DFT results

| compound | symmetry | system | theory | remark | result | experimental value |
|---|---|---|---|---|---|---|
| gaseous Cu(dmp) | - | dmp: 3-dimethylaminopropyl | PBE0-D3(BJ) | - | Cu-C distance (centre to ligand) 1.921 Å; Cu-N distance (centre to ligand) 2.207 Å; intrinsic atomic orbital charge on the central Cu 0.41 e; Bader charge on the central Cu 0.30 e | - |
| amorphous 3:1:2 indium-gallium-zinc oxide | - | Zn atom (bonded to 6 O; 3.42 Å from the defect) at interstitial H (charge +1; as a hydroxyl; nearest metals Zn at 2.5 Å, In at 2.7 Å, Ga at 2.8 Å, Ga at 3.0 Å and In at 3.1 Å) | r²SCAN | not checked against measurements; a learned potential made the glass; the structure isn't a minimum in HSE06; without the cell's charged background, about 0.2 eV higher per unit of positive charge; with the core hole its sign may differ | initial-state Zn 1s binding-energy shift (relative to its element's mean in the defect-free film) -0.22 eV; initial-state Zn 1s binding-energy shift (relative to the same atom without the defect) 0.13 eV | - |
| CCHC* → CHC* + C* on O-precovered Ru(0001) (3.9 O/nm²) | - | 1.02 nm² cell | r²SCAN+rVV10//rev-vdW-DF2 | not checked against measurements | reaction energy (each species adsorbed separately) 0.44 eV | - |
| gas-phase reaction GaI → Ga + I | - | - | r²SCAN-D4//PBE0-D3(BJ) | not checked against measurements; spin-orbit coupling is treated only roughly | bond dissociation enthalpy at 298 K 334.1 kJ/mol | - |
| alpha-quartz SiO2 | P3221 | Cr on Si's site, charge +1, spin 1/2, about C2 symmetry | PBEsol on HSE06 geometries | - | net spin on all the Cr atoms 0.86 electrons; net spin on all the O atoms 0.12 electrons; net spin on all the Si atoms 0.02 electrons | - |
| SiBr4 adsorbed on β-Si3N4(0001) with 6.0 NH2 and 6.0 NH per nm² | - | coverage 0.67 per nm², intact | ωB97M-V//r²SCAN+rVV10 | not checked against measurements | adsorption energy (negative if bound) -0.48 eV | - |
| gaseous In(py)Br3 | - | from the crystal with space group Pbca, 8 formula units per primitive cell | rev-vdW-DF2 | - | dipole moment 8.64 D; lowest harmonic wavenumber 10 cm-1; mean In-Br bond length 2.501 Å; mean In-N bond length 2.288 Å | - |
| O_ad on free-standing ML 2H-MoTe2 | - | - | HSE06 | the same atoms are lower as another defect; not checked against measurements | binding energy of the free neutral atom to the sheet (positive if bound) 2.38 eV | - |
| Si(100)-(2×1):H with H–Si–Si–H dimers | - | surface Si atom (bonded to 3 Si, and to Ru of the adsorbate; 1.4 Å below the adsorbate-free surface's top heavy atom) beside reacted RuO4 (split into O2Ru (on Si) and 2 × O (on Si)), coverage 0.85 per nm² | r²SCAN on r²SCAN+rVV10 geometries | other products may be lower | Bader charge of Si (ground state) 0.41 e; Bader charge of Si (with the core hole, counting its charge) -1.14 e | - |
| Hf0.5Zr0.5O2 in the tetragonal P42/nmc phase with 6.25% germanium substitution on the cation sublattice | - | clamped to the polar phase's (111) plane at +1% biaxial strain, in its own lowest orientation, one quasi-random Hf15Zr15Ge2O64 cell | LDA | not checked against measurements | mean optical permittivity 5.30 | - |
| wurtzite Al0.67Sc0.33N co-doped with Ca (4.17% of cation sites) and Si (4.17% of cation sites) | - | stress-free, one quasi-random Al28Sc16Si2Ca2N48 cell | r²SCAN+rVV10 | this method missed its lab check | optical permittivity perpendicular to c 5.02; optical permittivity along c 5.24 | - |
| Hf0.5Zr0.5O2:Si (Pca2₁, Si on 6.25% of cation sites) | - | (111) film at 0% biaxial strain, one quasi-random Hf15Zr15Si2O64 cell | r²SCAN+rVV10 | - | volume per cation site 33.43 Å³; mean polar displacement of the anions from their fluorite sites 0.221 Å; mean in-plane stress (positive if tensile) -0.7 GPa | - |
| gaseous AlMe2(SH) | - | name: dimethyl(sulfanyl)aluminium | ωB97M-V without VV10//ωB97X-D3(BJ) | - | dipole moment 1.63 D | - |
| bare Pd(111) | - | Mo atom (in ClMoO2; bonded to 2 O and Cl, and to 2 Pd of the surface) of the adsorbed product of the step MoO2Cl2 → MoO2Cl* + Cl*, coverage 0.95 per nm² | PBEsol ΔSCF on r²SCAN+rVV10 geometries | its lab check passed, but had no case like this; its calibration, in a metal, may not carry over; the product may have lower forms; less sure for a transition metal in a compound | core-level Mo 3d5/2 binding energy (from the Fermi level, calibrated to one measured line) 229.57 eV | - |
| parallel bilayer of MoSi2N4 sliding from AbBcBbA BcCaCcB to AbBcBbA CaAbAaC stacking | - | sites lettered from the bottom, anions in capitals | r²SCAN+rVV10 | this method missed its lab check | width of a shear domain wall (Frenkel-Kontorova model) 7.20 nm | - |
| Mo | Im-3m | (833) facet, unreconstructed, vicinal to (211) | PBEsol | not checked against measurements | work function 4.05 eV | Mo (Im-3m): work function = 4.27 eV (mean of several measurements) |
| delta-AuSn | - | (11-20) top surface, current in that plane and perpendicular to [0001], single crystal with fully diffuse surfaces | r²SCAN + a Boltzmann size-effect model | not checked against measurements; its bulk resistivity comes from a calculation that missed its lab check | square-wire resistivity at 295 K (5 nm wide) 33.7 μΩ cm; square-wire resistivity at 295 K (10 nm wide) 22.1 μΩ cm; square-wire resistivity at 295 K (20 nm wide) 16.3 μΩ cm | - |
| amorphous 1:1:4 indium-gallium-zinc oxide | - | In atom (neighbours O at 2.09, 2.11, 2.18, 2.24 and 2.31 Å; nearest metal Zn at 3.09 Å; 5.22 Å from the defect) at an O vacancy (charge +1; the missing O was bonded to 2 Ga and 2 Zn; nearest metals Ga at 1.8 Å, Ga at 1.9 Å, Zn at 2.5 Å, Zn at 2.7 Å and Zn at 3.3 Å) | HSE06 on r²SCAN geometries | a learned potential made the glass; it may ionize in a larger cell; this form is never the stable one in HSE06 | net s spin on the atom (in its PAW sphere) 0.006 electrons; net p spin on the atom (in its PAW sphere) 0.002 electrons; net d spin on the atom (in its PAW sphere) 0.001 electrons | - |
| isolated system of one neutral krypton atom and one neutral zirconium atom | - | lowest electronic state found, relative to the separate atoms | scalar-relativistic ωB97M-V | not checked against measurements | interaction energy (0.3 Å apart) 9086.3 eV; interaction energy (0.35 Å apart) 6072.7 eV; interaction energy (0.4 Å apart) 4231.8 eV; interaction energy (0.45 Å apart) 3083.6 eV; interaction energy (0.5 Å apart) 2247.7 eV; interaction energy (0.6 Å apart) 1206.7 eV | - |
| P-doped silica glass (PSG, atomic P/Si = 1/8, Si32P4O74 supercell) | - | reaction Si-O + HBr → Si-Br + H-O of one molecule with one Si-O bond, at one 1.63 Å bond picked for a low transition state, with the attacked Si bonded to 4 O, and the leaving O to 2 Si at an angle of 126° to the bond | r²SCAN+rVV10 | this method missed its lab check on reaction energies; the glass is a bond-switching model; the attacked bond doesn't fully break | reaction energy (from the free gas and the empty glass, negative if favourable) 0.30 eV | - |
| an O vacancy with added N near the interface of amorphous Al2O3 on bixbyite In2O3(001) | - | 5.2 Å into the amorphous Al2O3 from interface 1 | HISS | one site in one model; the defect moves or rebonds away from this site; not checked against measurements | binding energy (positive if bound) relative to a free N atom (Fermi level at the CBM of bixbyite In2O3) 5.88 eV | - |
| amorphous In-Ga mixed oxide with a molar In-to-Ga ratio of 1:2 | - | O atom (bonded to 2 In and 2 Ga; 3.66 Å from the defect) at an O vacancy (charge +2; the missing O was bonded to 1 In and 2 Ga; nearest metals Ga at 2.1 Å, In at 2.1 Å, Ga at 2.2 Å, Ga at 2.6 Å and Ga at 3.4 Å) | HSE06 on r²SCAN geometries | such values missed their lab check; a learned potential made the glass; includes a lasting rearrangement of the glass | quadrupole coupling C_Q of ¹⁷O -1.44 MHz | - |
| gas-phase electron-impact dissociative ionization e + TaO(NH2)2 → Ta(NH2)2⁺ + O + 2e | - | - | ωB97M-V//ωB97X-D3(BJ) | not checked against measurements; a ground state's spin is unsure | thermochemical threshold energy at 0 K 14.59 eV | - |
| an O vacancy near the interface of amorphous ZrO2 on amorphous Al2O3 | - | 3.1 Å into the amorphous ZrO2 from interface 2, at a site bonded to 2 Zr | TASK | one site in one model; not converged with the cell's size; a lower structure may be missing; the same calculation in HSE06 missed its lab check | effective correlation energy U (charge +1) 0.50 eV | - |
| SiH3CH3 adsorbed on Si-terminated IrSi(011) (axes b < a < c) | - | - | rev-vdW-DF2 | - | C-H bond length within the adsorbate 1.10 Å; C-Si bond length within the adsorbate 1.86 Å; longest Si-H bond length within the adsorbate 1.54 Å | - |
| amorphous In-Ga-Zn oxide (In:Ga:Zn = 2:3:1) | - | O atom (bonded to 3 Ga; 2.74 Å from the defect) at an O vacancy holding one H (charge -1; as H on metal; the missing O was bonded to 1 In and 2 Ga; nearest metals Ga at 1.6 Å, Ga at 2.2 Å, In at 2.5 Å, Ga at 2.7 Å and Ga at 3.5 Å) | LAK on r²SCAN geometries | such values missed their lab check; a learned potential made the glass; it may ionize in a larger cell; metals trap two of the electrons, and in HSE06 such forms are almost never as stable as charge +1 | quadrupole coupling C_Q of ¹⁷O 4.70 MHz | - |
| e + Ni(CO)2(PF3) → CO + Ni(CO)(PF3)+ + 2e (dissociative ionization, gas phase) | - | - | r²SCAN-D4//ωB97X-D3(BJ) | not checked against measurements; the double hybrid and the other functionals disagree | thermochemical threshold energy at 0 K 9.93 eV | - |
| wurtzite-structure Al0.75Sc0.25N with 8.33% of its cation sites occupied by Y | - | (0001) film at +2% biaxial strain, one quasi-random Al32Sc12Y4N48 cell | r²SCAN+rVV10 | - | effective coordination number of Al 3.9; mean bond length of Al 1.924 Å; effective coordination number of Y 4.2; mean bond length of Y 2.229 Å; effective coordination number of Sc 4.1; mean bond length of Sc 2.107 Å | - |
| Al3Sc | - | (332) facet, L12 structure, unreconstructed, vicinal to (111), lowest-energy edge termination in PBEsol at midway chemical potentials, whose least coordinated atom is Al with 7 neighbours, with 0.33 fewer Sc atoms per period than the crystal and its terraces would have | r²SCAN+rVV10 on rescaled PBEsol geometries | not checked against measurements | surface energy (chemical potentials midway between the pure elements' limits) 1.64 J/m² | - |
| gaseous GaHBr⁻ | - | singlet, anion of: bromohydridogallium | ωB97X-D3(BJ) | - | harmonic wavenumber (mode 1 of 3 in ascending order) 181 cm-1; harmonic wavenumber (mode 2 of 3 in ascending order) 575 cm-1; harmonic wavenumber (mode 3 of 3 in ascending order) 1399 cm-1 | - |
| Ru-site P at the commensurate RuAl(110)/TiN(111) heterointerface, Ti-terminated on the TiN side | - | one solute atom per 1.64 nm², matched at 13:21 surface cells, rotated by 11.3°, TiN strained by 1.7% and -1.2% | RPBE | not checked against measurements; an idealized interface, with no sites tried inside the TiN; a lower, rearranged form isn't counted | segregation energy from a substitutional site in bulk RuAl (negative if bound) (most stable site) -0.77 eV | - |
| gas-phase dissociative electron attachment e⁻ + Pd(allyl)2 → Pd(allyl) + allyl⁻ | - | - | B2GP-PLYP-D3(BJ)//ωB97X-D3(BJ) | not checked against measurements | thermochemical threshold energy at 0 K 2.73 eV | - |